Relaxed structures from a DFT study of W on Te's site in free-standing monolayer 2H-MoTe2

They can include metastable forms and reference structures, such as a clean host or a free molecule. Learned potentials proposed many of the starting structures, and made any amorphous part.

A slab (Mo36Te71W, charge +1, net moment 1 μB), relaxed in HSE06:
108
Lattice="21.0747 0 0 -10.5374 18.2512 0 0 0 20" pbc="T T F"
Te -1.785 5.261 8.079
Te -8.634 17.117 8.083
Te 17.475 2.001 8.157
Te -3.533 8.195 8.243
Te -6.964 14.137 8.243
Te 8.716 17.173 8.157
Te -0.106 1.969 8.35
Te 3.455 2.026 8.292
Te 7 2.035 8.333
Te 10.519 2.035 8.346
Te 14.037 2.049 8.327
Te 1.726 5.023 8.29
Te 8.747 5.06 8.339
Te 12.257 5.064 8.311
Te 15.784 5.091 8.281
Te 0.017 8.148 8.306
Te 3.507 8.087 8.333
Te 6.999 8.087 8.339
Te 10.505 8.093 8.323
Te 14.025 8.115 8.287
Te 5.266 11.134 8.346
Te 8.758 11.124 8.311
Te 12.284 11.13 8.287
Te -5.254 11.162 8.281
Te -1.731 11.187 8.288
Te 1.779 11.166 8.323
Te -3.472 14.202 8.289
Te 0.031 14.213 8.33
Te 3.533 14.199 8.336
Te 7.037 14.173 8.327
Te 10.544 14.165 8.282
Te -5.23 17.234 8.306
Te 5.261 17.232 8.315
Te -1.734 17.251 8.323
Te 1.77 17.253 8.336
Te 5.231 5.048 8.351
Mo 19.103 3.288 9.862
Mo 10.638 17.946 9.865
Mo -0.043 6.059 10.036
Mo -3.512 6.163 10.01
Mo -8.714 15.169 10.011
Mo -7.069 18.226 10.037
Mo 7.038 0.006 10.109
Mo 10.549 0.005 10.127
Mo 14.079 0.021 10.114
Mo 17.599 0.018 10.051
Mo 1.661 2.989 10.111
Mo 5.205 3.005 10.116
Mo 8.75 3.042 10.132
Mo 12.289 3.058 10.12
Mo 15.859 3.052 10.064
Mo 3.449 6.047 10.116
Mo 6.996 6.067 10.135
Mo 10.516 6.071 10.117
Mo 14.026 6.089 10.076
Mo 1.768 9.135 10.109
Mo 5.253 9.099 10.132
Mo 8.76 9.113 10.118
Mo 12.28 9.117 10.086
Mo 15.796 9.139 10.065
Mo -1.778 9.154 10.065
Mo 10.53 12.143 10.077
Mo -3.496 12.177 10.078
Mo 0.015 12.173 10.105
Mo 3.522 12.175 10.127
Mo 7.036 12.155 10.12
Mo 14.056 12.153 10.065
Mo -5.255 15.177 10.065
Mo -1.744 15.22 10.105
Mo 1.786 15.227 10.124
Mo 5.301 15.224 10.115
Mo 8.816 15.248 10.065
W -0.48 1.755 11.079
Te -1.798 5.114 11.823
Te 15.831 5.11 11.819
Te -0.026 8.1 11.836
Te 10.584 14.196 11.82
Te -8.766 17.179 11.823
Te -5.293 17.222 11.837
Te 3.393 1.962 11.889
Te 6.98 2.017 11.911
Te 10.532 2.037 11.91
Te 17.687 2.047 11.857
Te 14.096 2.066 11.881
Te 1.639 5.001 11.889
Te 5.213 5.038 11.904
Te 8.761 5.064 11.921
Te 12.294 5.084 11.901
Te -3.526 8.138 11.852
Te 3.481 8.078 11.911
Te 7.01 8.096 11.921
Te 10.532 8.108 11.893
Te 14.046 8.118 11.865
Te 5.273 11.144 11.91
Te 8.793 11.146 11.902
Te 12.297 11.147 11.865
Te -5.264 11.156 11.858
Te -1.756 11.159 11.877
Te 1.758 11.156 11.907
Te -7.009 14.171 11.852
Te -3.508 14.193 11.877
Te 0.013 14.204 11.894
Te 3.543 14.209 11.911
Te 7.08 14.215 11.881
Te -1.754 17.238 11.907
Te 1.784 17.257 11.911
Te 5.321 17.267 11.881
Te 8.859 17.331 11.859

A slab (Mo36Te71W), relaxed in HSE06:
108
Lattice="21.0747 0 0 -10.5374 18.2512 0 0 0 20" pbc="T T F"
Te 1.802 5.277 8.081
Te 8.606 17.086 8.068
Te 3.594 2.02 8.215
Te -8.747 17.201 8.242
Te 14.082 2.025 8.34
Te 17.639 1.999 8.324
Te -1.699 5.015 8.317
Te 5.301 5.098 8.288
Te 8.826 5.065 8.328
Te -3.497 8.085 8.343
Te 7.056 8.117 8.302
Te 10.581 8.09 8.336
Te -0.014 8.159 8.304
Te 3.536 8.203 8.254
Te 8.793 11.129 8.301
Te 12.32 11.125 8.332
Te -1.786 11.173 8.335
Te 1.724 11.193 8.296
Te 5.249 11.163 8.286
Te 6.954 14.128 8.26
Te -0.045 14.218 8.337
Te 3.458 14.197 8.294
Te 10.526 14.161 8.288
Te -5.275 17.245 8.327
Te 1.722 17.248 8.335
Te 5.209 17.219 8.301
Te 0.117 1.962 8.362
Te 10.559 2.035 8.359
Te 7.033 2.054 8.353
Te 15.872 5.031 8.373
Te 12.344 5.054 8.357
Te 14.088 8.079 8.356
Te -5.268 11.136 8.36
Te -7.053 14.188 8.354
Te -3.549 14.209 8.359
Te -1.782 17.258 8.353
Mo 1.934 3.332 9.888
Mo 10.32 17.964 9.894
Mo 0.083 6.09 10.04
Mo 3.532 6.173 10.02
Mo 8.713 15.153 10.023
Mo 7.05 18.157 10.039
Mo 3.515 0.029 10.095
Mo 6.985 0.016 10.136
Mo 10.519 0.006 10.14
Mo -1.627 2.974 10.114
Mo 12.334 3.031 10.144
Mo 15.872 2.977 10.126
Mo 5.225 3.086 10.086
Mo 8.796 3.059 10.135
Mo -3.421 6.054 10.128
Mo 7.055 6.093 10.09
Mo 10.57 6.07 10.131
Mo 14.098 6.059 10.148
Mo -5.243 9.099 10.146
Mo -1.763 9.142 10.116
Mo 5.281 9.148 10.074
Mo 8.805 9.115 10.098
Mo 12.324 9.107 10.132
Mo 1.773 9.165 10.07
Mo 7.01 12.14 10.075
Mo 10.541 12.146 10.092
Mo -3.529 12.178 10.141
Mo -0.021 12.182 10.113
Mo 3.491 12.177 10.084
Mo 14.042 12.157 10.137
Mo -5.313 15.245 10.137
Mo -1.791 15.231 10.138
Mo 1.731 15.214 10.113
Mo 5.232 15.173 10.07
Mo 12.225 15.231 10.09
Mo 3.491 18.248 10.116
W 0.594 1.675 11.073
Te 1.81 5.139 11.844
Te 5.251 5.131 11.843
Te 0.03 8.11 11.847
Te 10.471 14.187 11.849
Te 5.274 17.207 11.849
Te 17.709 1.928 11.873
Te 10.55 2.035 11.924
Te 14.103 2.004 11.924
Te 3.398 2.081 11.88
Te 6.983 2.073 11.893
Te -1.6 4.989 11.883
Te 15.893 5.018 11.907
Te 8.79 5.086 11.912
Te 12.331 5.057 11.929
Te -3.467 8.077 11.923
Te 3.525 8.149 11.856
Te 7.032 8.124 11.872
Te 10.552 8.105 11.906
Te 14.079 8.088 11.932
Te -5.272 11.143 11.926
Te 8.774 11.144 11.875
Te 12.283 11.144 11.911
Te -1.76 11.16 11.914
Te 1.75 11.164 11.882
Te 5.256 11.158 11.87
Te -7.093 14.221 11.897
Te -3.552 14.214 11.922
Te -0.021 14.204 11.907
Te 3.495 14.189 11.884
Te 6.993 14.163 11.854
Te 1.747 17.233 11.913
Te 8.728 17.151 11.861
Te -8.886 17.34 11.86
Te -5.313 17.269 11.926
Te -1.787 17.26 11.925

A slab (Mo36Te71W, net moment 2 μB), relaxed in HSE06:
108
Lattice="21.0747 0 0 -10.5374 18.2512 0 0 0 20" pbc="T T F"
Te 1.78 5.242 8.089
Te 8.645 17.131 8.09
Te 3.583 2.004 8.165
Te 3.528 8.185 8.246
Te 6.97 14.146 8.247
Te -8.726 17.188 8.166
Te 0.104 1.968 8.292
Te 7.036 2.041 8.319
Te 10.553 2.033 8.343
Te 14.076 2.033 8.324
Te 17.621 2.023 8.277
Te -1.723 5.022 8.276
Te 15.847 5.046 8.344
Te 5.281 5.082 8.287
Te 8.811 5.064 8.308
Te 12.326 5.06 8.333
Te -3.504 8.087 8.324
Te -0.015 8.145 8.299
Te 7.044 8.113 8.287
Te 10.566 8.095 8.321
Te 14.075 8.089 8.333
Te -5.265 11.137 8.343
Te 8.789 11.136 8.287
Te 12.314 11.131 8.308
Te -1.776 11.166 8.317
Te 1.732 11.185 8.286
Te 5.254 11.162 8.283
Te -7.031 14.179 8.32
Te -3.53 14.201 8.33
Te -0.028 14.212 8.327
Te 3.474 14.201 8.286
Te 10.534 14.179 8.287
Te -5.271 17.239 8.325
Te -1.77 17.25 8.33
Te 1.735 17.248 8.317
Te 5.232 17.233 8.299
Mo 1.944 3.256 9.876
Mo 10.446 17.984 9.877
Mo 0.038 6.063 10.029
Mo 3.502 6.155 10.013
Mo 8.715 15.183 10.013
Mo 7.062 18.228 10.029
Mo 3.461 0.03 10.06
Mo 7.007 0.019 10.111
Mo 10.527 -0.001 10.12
Mo 14.035 0.004 10.101
Mo -1.65 2.981 10.081
Mo 5.222 3.036 10.061
Mo 12.326 3.041 10.124
Mo 15.87 3.001 10.104
Mo 8.782 3.056 10.113
Mo -3.445 6.049 10.104
Mo 7.045 6.088 10.075
Mo 10.556 6.07 10.111
Mo 14.078 6.068 10.125
Mo -5.251 9.098 10.123
Mo -1.767 9.136 10.1
Mo 5.275 9.136 10.065
Mo 8.79 9.12 10.084
Mo 12.315 9.116 10.111
Mo 1.774 9.156 10.062
Mo 10.544 12.148 10.075
Mo -3.517 12.177 10.12
Mo -0.014 12.172 10.1
Mo 3.494 12.178 10.076
Mo 7.019 12.156 10.065
Mo 14.038 12.16 10.113
Mo -5.294 15.216 10.111
Mo -1.783 15.225 10.119
Mo 1.746 15.219 10.1
Mo 5.251 15.179 10.062
Mo -8.8 15.253 10.061
W 0.479 1.753 11.179
Te 1.782 5.101 11.821
Te 5.237 5.098 11.816
Te 0.022 8.096 11.83
Te 3.519 8.132 11.849
Te 7.011 14.18 11.849
Te 10.498 14.208 11.817
Te 5.293 17.226 11.831
Te 8.767 17.2 11.821
Te 10.543 2.035 11.899
Te 14.099 2.017 11.901
Te 17.693 1.967 11.871
Te 3.399 2.053 11.871
Te 6.981 2.06 11.88
Te -1.638 4.987 11.871
Te 15.867 5.035 11.889
Te 8.778 5.081 11.894
Te 12.315 5.063 11.911
Te -3.478 8.075 11.9
Te 7.024 8.115 11.862
Te 10.542 8.109 11.885
Te 14.066 8.096 11.911
Te -5.272 11.145 11.899
Te -1.757 11.154 11.899
Te 1.754 11.159 11.873
Te 5.263 11.157 11.854
Te 8.778 11.152 11.862
Te 12.282 11.151 11.894
Te -7.074 14.218 11.88
Te -3.539 14.208 11.907
Te -0.011 14.202 11.888
Te 3.507 14.195 11.873
Te 1.756 17.238 11.899
Te -8.86 17.322 11.872
Te -5.323 17.269 11.87
Te -1.781 17.254 11.907

A slab (Mo36Te71W), relaxed in HSE06:
108
Lattice="21.0747 0 0 -10.5374 18.2512 0 0 0 20" pbc="T T F"
Te 1.78 5.244 8.091
Te 8.644 17.131 8.093
Te 3.582 2.002 8.172
Te 3.528 8.185 8.247
Te 6.969 14.146 8.248
Te -8.726 17.19 8.173
Te 0.107 1.968 8.288
Te 7.035 2.042 8.32
Te 10.554 2.033 8.341
Te 14.078 2.033 8.325
Te 17.623 2.022 8.278
Te -1.721 5.021 8.278
Te 15.848 5.046 8.343
Te 5.28 5.083 8.286
Te 8.81 5.064 8.307
Te 12.326 5.06 8.331
Te -3.503 8.085 8.325
Te -0.015 8.145 8.3
Te 7.044 8.114 8.286
Te 10.566 8.095 8.319
Te 14.075 8.089 8.331
Te -5.265 11.137 8.341
Te 8.789 11.136 8.287
Te 12.313 11.131 8.307
Te -1.776 11.166 8.316
Te 1.733 11.184 8.286
Te 5.254 11.162 8.282
Te -7.033 14.18 8.321
Te -3.53 14.2 8.329
Te -0.028 14.211 8.326
Te 3.474 14.201 8.286
Te 10.532 14.178 8.286
Te -5.266 17.235 8.319
Te -1.769 17.249 8.329
Te 1.736 17.248 8.316
Te 5.233 17.233 8.3
Mo 1.94 3.262 9.882
Mo 10.441 17.987 9.885
Mo 0.038 6.064 10.032
Mo 3.504 6.156 10.014
Mo 8.716 15.18 10.015
Mo 7.061 18.228 10.032
Mo 3.473 0.021 10.06
Mo 7.006 0.017 10.11
Mo 10.528 -0.001 10.119
Mo 14.035 0.004 10.101
Mo -1.648 2.979 10.083
Mo 5.223 3.041 10.062
Mo 12.326 3.041 10.122
Mo 15.872 3.003 10.105
Mo 8.783 3.055 10.112
Mo -3.446 6.046 10.104
Mo 7.045 6.088 10.074
Mo 10.556 6.07 10.109
Mo 14.078 6.067 10.124
Mo -5.252 9.098 10.122
Mo -1.767 9.136 10.101
Mo 5.276 9.137 10.065
Mo 8.791 9.12 10.083
Mo 12.315 9.116 10.11
Mo 1.774 9.156 10.063
Mo 10.544 12.148 10.075
Mo -3.517 12.176 10.119
Mo -0.014 12.172 10.1
Mo 3.494 12.178 10.076
Mo 7.018 12.156 10.065
Mo 14.039 12.159 10.112
Mo -8.805 15.249 10.063
Mo -5.292 15.217 10.11
Mo -1.783 15.224 10.117
Mo 1.746 15.219 10.1
Mo 5.251 15.18 10.063
W 0.468 1.76 11.186
Te 1.784 5.106 11.827
Te 5.239 5.1 11.819
Te 0.021 8.098 11.832
Te 3.52 8.134 11.849
Te 7.01 14.178 11.849
Te 10.497 14.205 11.82
Te 5.291 17.226 11.832
Te 8.764 17.196 11.827
Te 3.403 2.05 11.867
Te 10.544 2.035 11.898
Te 14.099 2.017 11.9
Te 17.693 1.968 11.873
Te 6.982 2.06 11.878
Te -1.639 4.987 11.873
Te 15.866 5.035 11.89
Te 8.778 5.081 11.892
Te 12.315 5.063 11.909
Te -3.479 8.075 11.9
Te 7.025 8.115 11.861
Te 10.542 8.108 11.884
Te 14.066 8.096 11.909
Te -5.272 11.144 11.898
Te -1.757 11.154 11.899
Te 1.754 11.159 11.874
Te 5.263 11.157 11.855
Te 8.778 11.151 11.861
Te 12.283 11.15 11.893
Te -7.074 14.217 11.878
Te -3.538 14.207 11.906
Te -0.011 14.202 11.887
Te 3.507 14.194 11.874
Te 1.755 17.238 11.899
Te -8.855 17.321 11.868
Te -5.317 17.265 11.875
Te -1.78 17.253 11.905

A slab (Mo36Te71W, charge -1, net moment 1 μB), relaxed in r2SCAN+rVV10:
108
Lattice="21.2375 0 0 -10.6187 18.3922 0 0 0 20" pbc="T T F"
Te 1.811 5.303 8.081
Te 8.682 17.228 8.063
Te 3.607 2.034 8.213
Te -8.824 17.349 8.243
Te 0.12 1.977 8.28
Te 14.193 2.039 8.335
Te 17.784 2.011 8.315
Te 7.085 2.062 8.345
Te -1.709 5.051 8.306
Te 5.334 5.132 8.283
Te 8.887 5.103 8.327
Te -3.521 8.148 8.338
Te -0.012 8.221 8.296
Te 7.103 8.18 8.301
Te 10.658 8.155 8.334
Te 3.558 8.257 8.256
Te 5.289 11.249 8.286
Te 8.858 11.22 8.3
Te 12.412 11.217 8.33
Te -1.796 11.259 8.332
Te 1.739 11.278 8.295
Te 7.013 14.246 8.261
Te -7.101 14.304 8.344
Te -0.042 14.325 8.334
Te 3.486 14.306 8.292
Te 10.609 14.28 8.282
Te -5.32 17.38 8.328
Te -1.794 17.387 8.349
Te 1.738 17.378 8.331
Te 5.252 17.351 8.291
Te 10.639 2.048 8.354
Te 12.438 5.093 8.355
Te 15.997 5.069 8.364
Te 14.197 8.144 8.353
Te -5.307 11.225 8.355
Te -3.572 14.32 8.354
Mo 1.924 3.326 9.892
Mo 10.404 18.144 9.899
Mo 0.077 6.142 10.039
Mo 3.55 6.211 10.024
Mo 8.785 15.283 10.025
Mo 7.1 18.295 10.036
Mo 3.535 0.033 10.104
Mo 7.046 0.011 10.138
Mo 10.602 0.003 10.142
Mo -1.603 2.981 10.097
Mo 15.999 3 10.122
Mo 5.266 3.099 10.083
Mo 8.862 3.078 10.136
Mo 12.428 3.051 10.145
Mo -3.446 6.098 10.124
Mo 7.101 6.139 10.093
Mo 10.649 6.117 10.134
Mo 14.21 6.104 10.149
Mo -5.281 9.173 10.147
Mo -1.772 9.211 10.118
Mo 1.781 9.235 10.075
Mo 5.317 9.219 10.08
Mo 8.869 9.188 10.103
Mo 12.417 9.18 10.134
Mo 7.062 12.238 10.081
Mo 10.619 12.246 10.094
Mo -3.553 12.271 10.143
Mo -0.019 12.276 10.118
Mo 3.517 12.271 10.091
Mo 14.154 12.256 10.137
Mo -1.799 15.345 10.142
Mo 1.745 15.329 10.117
Mo 5.271 15.295 10.074
Mo -5.346 15.358 10.139
Mo 12.329 15.354 10.084
Mo 3.521 18.386 10.117
W 0.587 1.696 11.142
Te 1.809 5.159 11.847
Te 17.866 1.947 11.867
Te 10.63 2.049 11.931
Te 14.218 2.019 11.928
Te 3.424 2.098 11.896
Te 7.032 2.084 11.9
Te -1.609 5.011 11.881
Te 8.851 5.122 11.918
Te 12.426 5.095 11.935
Te 16.022 5.053 11.912
Te 5.284 5.157 11.854
Te -3.491 8.135 11.927
Te 0.028 8.168 11.859
Te 3.546 8.203 11.865
Te 7.081 8.184 11.882
Te 10.631 8.169 11.915
Te 14.189 8.151 11.937
Te -5.313 11.232 11.933
Te -1.772 11.244 11.923
Te 1.763 11.249 11.894
Te 5.296 11.245 11.882
Te 8.842 11.236 11.885
Te 12.378 11.238 11.916
Te -7.146 14.338 11.904
Te -3.576 14.323 11.932
Te -0.019 14.313 11.919
Te 3.524 14.3 11.896
Te 7.053 14.283 11.861
Te 10.561 14.31 11.858
Te 5.318 17.344 11.86
Te 8.803 17.305 11.867
Te -5.357 17.404 11.931
Te -1.799 17.391 11.935
Te 1.763 17.366 11.921
Te -8.96 17.475 11.874

A slab (Mo36Te71W, charge -1, net moment 3 μB), relaxed in r2SCAN+rVV10:
108
Lattice="21.2375 0 0 -10.6187 18.3922 0 0 0 20" pbc="T T F"
Te -1.785 5.29 8.08
Te -8.701 17.268 8.08
Te 17.633 2.02 8.158
Te 8.796 17.327 8.156
Te -0.11 1.982 8.291
Te 3.478 2.042 8.283
Te 7.056 2.045 8.318
Te 10.606 2.045 8.346
Te 14.141 2.045 8.306
Te 1.737 5.058 8.282
Te 5.273 5.087 8.34
Te 8.825 5.101 8.33
Te 12.372 5.103 8.313
Te 15.935 5.108 8.32
Te 0.01 8.21 8.308
Te 3.529 8.153 8.316
Te 7.061 8.156 8.327
Te 10.603 8.164 8.331
Te 14.15 8.177 8.298
Te -3.552 8.253 8.254
Te -5.294 11.248 8.308
Te 5.304 11.228 8.342
Te 8.836 11.227 8.309
Te 12.387 11.23 8.297
Te -1.751 11.271 8.293
Te 1.781 11.251 8.314
Te -7.016 14.256 8.252
Te -3.503 14.307 8.293
Te 0.019 14.317 8.33
Te 3.543 14.306 8.321
Te 7.071 14.289 8.302
Te 10.622 14.312 8.316
Te -5.273 17.363 8.309
Te -1.755 17.376 8.317
Te 1.772 17.375 8.323
Te 5.298 17.364 8.328
Mo 19.279 3.296 9.87
Mo 10.721 18.116 9.87
Mo -0.04 6.107 10.037
Mo -3.488 6.219 10.028
Mo -8.747 15.327 10.025
Mo -7.121 18.37 10.038
Mo 7.098 0.007 10.108
Mo 14.148 0.018 10.113
Mo 17.741 0.023 10.059
Mo 1.654 3 10.095
Mo 5.258 3.025 10.106
Mo 15.961 3.008 10.068
Mo 8.815 3.065 10.126
Mo 12.399 3.074 10.119
Mo 3.479 6.106 10.104
Mo 7.058 6.118 10.124
Mo 10.606 6.114 10.119
Mo 14.139 6.141 10.091
Mo -5.309 9.2 10.09
Mo -1.792 9.235 10.08
Mo 1.785 9.209 10.106
Mo 5.292 9.168 10.122
Mo 8.828 9.194 10.116
Mo 12.393 9.198 10.102
Mo 10.618 12.24 10.087
Mo -7.076 12.26 10.088
Mo -3.514 12.276 10.098
Mo 0.009 12.262 10.111
Mo 3.531 12.271 10.121
Mo 7.092 12.266 10.114
Mo -5.288 15.289 10.08
Mo -1.765 15.335 10.112
Mo 1.789 15.338 10.122
Mo 5.319 15.309 10.111
Mo 8.816 15.383 10.065
Mo 0.004 18.38 10.125
W -0.499 1.758 11.177
Te -1.777 5.125 11.844
Te 15.979 5.114 11.81
Te -0.017 8.156 11.842
Te 10.648 14.345 11.807
Te -8.84 17.355 11.841
Te -5.335 17.365 11.843
Te 3.408 1.993 11.88
Te 7.033 2.035 11.914
Te 10.614 2.047 11.904
Te 14.196 2.058 11.905
Te 17.84 2.063 11.878
Te 1.66 5.022 11.88
Te 5.252 5.076 11.892
Te 8.829 5.103 11.92
Te 12.398 5.115 11.909
Te 3.51 8.14 11.911
Te -3.536 8.193 11.882
Te 7.064 8.161 11.917
Te 10.616 8.174 11.896
Te 14.164 8.174 11.892
Te -5.302 11.245 11.878
Te -1.764 11.246 11.901
Te 1.769 11.237 11.913
Te 5.311 11.234 11.899
Te 8.858 11.246 11.905
Te 12.39 11.246 11.89
Te -7.062 14.299 11.881
Te -3.532 14.307 11.901
Te 0.009 14.31 11.902
Te 3.555 14.312 11.918
Te 7.111 14.329 11.9
Te -1.773 17.371 11.916
Te 1.784 17.379 11.92
Te 5.352 17.394 11.865
Te 8.936 17.478 11.877

A slab (Mo36Te71W, charge -1, net moment 1 μB), relaxed in HSE06:
108
Lattice="21.0747 0 0 -10.5374 18.2512 0 0 0 20" pbc="T T F"
Te 1.797 5.264 8.09
Te 8.613 17.096 8.074
Te 3.579 2.016 8.23
Te 0.119 1.963 8.301
Te 14.085 2.024 8.336
Te 17.645 1.996 8.315
Te -1.696 5.014 8.306
Te 5.292 5.091 8.291
Te 8.819 5.063 8.327
Te -3.494 8.083 8.34
Te 7.049 8.117 8.302
Te 10.576 8.092 8.333
Te -0.012 8.157 8.299
Te 3.53 8.195 8.259
Te 8.79 11.134 8.301
Te 12.317 11.131 8.33
Te -1.783 11.172 8.331
Te 1.725 11.191 8.295
Te 5.248 11.163 8.286
Te 6.958 14.136 8.264
Te -7.046 14.195 8.349
Te -0.042 14.216 8.334
Te 3.459 14.196 8.292
Te 10.527 14.173 8.289
Te -8.755 17.218 8.259
Te -5.28 17.248 8.336
Te 1.724 17.246 8.331
Te 5.212 17.218 8.295
Te 7.031 2.045 8.35
Te 10.557 2.033 8.355
Te 15.874 5.03 8.365
Te 12.342 5.054 8.353
Te 14.088 8.081 8.352
Te -5.267 11.139 8.356
Te -3.545 14.211 8.356
Te -1.781 17.254 8.351
Mo 1.91 3.306 9.902
Mo 10.322 18.002 9.908
Mo 0.074 6.097 10.038
Mo 3.526 6.169 10.024
Mo 8.714 15.16 10.025
Mo 7.041 18.157 10.036
Mo 3.513 0.03 10.113
Mo 6.995 0.01 10.136
Mo 10.521 0.003 10.135
Mo -1.606 2.965 10.09
Mo 12.334 3.03 10.137
Mo 15.876 2.979 10.118
Mo 5.231 3.076 10.085
Mo 8.795 3.055 10.13
Mo -3.422 6.051 10.12
Mo 7.049 6.092 10.088
Mo 10.568 6.071 10.125
Mo 14.099 6.058 10.141
Mo -5.242 9.101 10.139
Mo -1.76 9.142 10.112
Mo 5.277 9.149 10.074
Mo 8.802 9.118 10.095
Mo 12.322 9.109 10.126
Mo 1.768 9.166 10.07
Mo 7.007 12.143 10.075
Mo -3.525 12.177 10.136
Mo -0.02 12.182 10.11
Mo 3.49 12.178 10.084
Mo 10.538 12.151 10.089
Mo 14.045 12.161 10.131
Mo -5.303 15.239 10.137
Mo -1.785 15.227 10.135
Mo 1.732 15.212 10.11
Mo 5.228 15.176 10.069
Mo 12.236 15.231 10.085
Mo 3.492 18.246 10.11
W 0.59 1.677 11.152
Te 1.797 5.132 11.844
Te 5.247 5.122 11.844
Te 0.027 8.109 11.846
Te 6.994 14.17 11.85
Te 10.478 14.196 11.848
Te 5.273 17.21 11.848
Te 17.723 1.933 11.858
Te 10.55 2.034 11.917
Te 14.108 2.004 11.914
Te 3.41 2.083 11.895
Te 6.985 2.068 11.892
Te -1.599 4.976 11.871
Te 15.896 5.017 11.899
Te 8.786 5.084 11.905
Te 12.331 5.057 11.92
Te -3.466 8.073 11.913
Te 3.52 8.145 11.854
Te 7.028 8.122 11.869
Te 10.55 8.107 11.9
Te 14.079 8.089 11.923
Te -5.271 11.144 11.918
Te 8.774 11.149 11.871
Te 12.283 11.149 11.903
Te -1.759 11.158 11.909
Te 1.749 11.164 11.88
Te 5.255 11.159 11.869
Te -7.088 14.223 11.895
Te -3.546 14.211 11.92
Te -0.018 14.203 11.904
Te 3.495 14.19 11.882
Te 1.749 17.233 11.907
Te 8.726 17.165 11.862
Te -8.885 17.328 11.874
Te -5.307 17.265 11.926
Te -1.781 17.256 11.923

A slab (Mo36Te71W, charge -1, net moment 3 μB), relaxed in HSE06:
108
Lattice="21.0747 0 0 -10.5374 18.2512 0 0 0 20" pbc="T T F"
Te -1.769 5.253 8.081
Te -8.631 17.136 8.081
Te 17.494 2.002 8.159
Te -3.523 8.195 8.249
Te -6.957 14.145 8.248
Te 8.724 17.192 8.157
Te -0.112 1.965 8.314
Te 3.458 2.028 8.277
Te 7.003 2.031 8.323
Te 14.025 2.025 8.307
Te 1.729 5.022 8.276
Te 8.756 5.062 8.336
Te 12.275 5.064 8.314
Te 15.817 5.066 8.334
Te 0.012 8.146 8.319
Te 3.504 8.091 8.322
Te 7.006 8.093 8.334
Te 10.52 8.101 8.342
Te 14.04 8.113 8.296
Te 8.767 11.14 8.312
Te 12.29 11.144 8.294
Te -5.253 11.162 8.314
Te -1.735 11.187 8.293
Te 1.768 11.163 8.319
Te -3.473 14.198 8.293
Te 0.019 14.207 8.342
Te 3.511 14.192 8.326
Te 7.01 14.176 8.304
Te 10.54 14.207 8.331
Te -5.233 17.231 8.319
Te -1.742 17.244 8.321
Te 1.753 17.239 8.327
Te 5.254 17.229 8.346
Te 10.523 2.03 8.361
Te 5.233 5.049 8.354
Te 5.263 11.14 8.358
Mo 19.114 3.277 9.868
Mo 10.636 17.958 9.867
Mo -0.037 6.05 10.033
Mo -3.449 6.185 10.023
Mo -8.663 15.213 10.021
Mo -7.073 18.236 10.033
Mo 7.049 0.011 10.107
Mo 14.024 0.019 10.115
Mo 17.611 0.027 10.061
Mo 1.665 2.99 10.079
Mo 5.216 2.994 10.105
Mo 8.742 3.046 10.128
Mo 15.831 2.97 10.065
Mo 12.309 3.055 10.119
Mo 3.445 6.062 10.105
Mo 7.01 6.075 10.128
Mo 10.525 6.061 10.119
Mo 14.024 6.098 10.085
Mo 1.778 9.141 10.106
Mo 5.253 9.089 10.126
Mo 8.755 9.127 10.117
Mo 12.304 9.132 10.096
Mo 15.806 9.122 10.081
Mo -1.784 9.17 10.074
Mo 10.536 12.138 10.083
Mo -3.481 12.186 10.092
Mo 0.009 12.161 10.11
Mo 3.497 12.179 10.124
Mo 7.044 12.174 10.116
Mo 14.046 12.17 10.08
Mo -5.245 15.163 10.074
Mo -1.757 15.221 10.111
Mo 1.778 15.222 10.124
Mo 5.272 15.177 10.113
Mo 8.732 15.267 10.063
Mo 0.002 18.232 10.126
W -0.52 1.73 11.179
Te -1.764 5.09 11.835
Te 15.859 5.076 11.786
Te -0.019 8.091 11.825
Te 10.569 14.238 11.784
Te -8.769 17.22 11.833
Te -5.297 17.231 11.825
Te 3.381 1.978 11.872
Te 6.977 2.019 11.909
Te 10.533 2.033 11.891
Te 14.082 2.041 11.902
Te 17.692 2.049 11.876
Te 1.647 4.982 11.872
Te 5.21 5.036 11.88
Te 8.763 5.065 11.917
Te 12.305 5.078 11.903
Te -3.509 8.135 11.874
Te 3.481 8.076 11.908
Te 7.011 8.099 11.916
Te 10.538 8.112 11.881
Te 14.057 8.111 11.881
Te 1.754 11.149 11.91
Te 5.271 11.147 11.889
Te -5.262 11.158 11.857
Te -1.752 11.16 11.892
Te 8.793 11.16 11.901
Te 12.296 11.16 11.88
Te -7.004 14.187 11.873
Te -3.506 14.196 11.892
Te 0.006 14.198 11.89
Te 3.523 14.199 11.918
Te 7.053 14.216 11.899
Te -1.762 17.237 11.911
Te 1.765 17.244 11.919
Te 5.306 17.258 11.852
Te 8.864 17.337 11.875
